Computed values

compound & space group & theory & bulk modulus [GPa] \\
\hline
IrPd4In5 & P4/mmm, tetragonal & r2SCAN & 145 \\